Task: estimate the r²SCAN result for the Σ19 (532)[-111] symmetrical tilt grain boundary in body-centered cubic molybdenum (remark: not checked against measurements).
Answer: work of separation 4.68 J/m²

Task: estimate the r²SCAN result for the Σ27 (552)[1-10] symmetric tilt grain boundary in bcc W (remark: not checked against measurements).
Answer: work of separation 4.83 J/m²